We ran PBEsol on the band of the bend of GeH bonded to three Ge (the lower in wavenumber of 2 such; one mode per cell) at the reacting site after the step GeH3* → GeH* + H2(g) (at two bonded surface atoms (Ge-GeH3 and Ge-H)) on Ge(110) covered with hydrogen except at the reacting site (slab model with a cell area of 1.4 nm²) (remark: the product may have lower forms) and found that its harmonic wavenumber is 525 1/cm.
When the band of the antisymmetric deformation of GeH3 bonded to Ge (2 modes per cell) at the reacting site before the step GeH3* → GeH* + H2(g) (at two bonded surface atoms (Ge-GeH3 and Ge-H)) on Si(110) covered with hydrogen except at the reacting site (slab model with a cell area of 1.3 nm²) is calculated with rev-vdW-DF2, the intensity-weighted centroid of the harmonic frequencies is 845 1/cm.
When the band of the torsion of OH bonded to Hf (one mode per cell) at the reacting site before the step O-H* + ZnEt2 → O-ZnEt* + C2H6 on hydroxylated m-HfO₂(-111) (2.3 terminal OH and 2.3 μ-OH per nm²) (slab model with a cell area of 1.3 nm²) is calculated with PBEsol (remark: such values missed their lab check in r2SCAN+rVV10), the harmonic wavenumber is 537 1/cm.
When the band of the Si-Cl stretch of Cl bonded to Si (mixed with the motion of the slab's own bonds; one mode per cell) at the reacting site after the step O-H* + SiH2Cl2 → O-SiH2Cl* + HCl on hydroxylated α-Al2O3(0001), with 15.3 bridging OH per nm² (1.4 nm² cell) is calculated with rev-vdW-DF2 (remark: such values missed their lab check in r2SCAN+rVV10; the product may have lower forms; less sure, as it couples to atoms that were held), the harmonic wavenumber is 472 1/cm.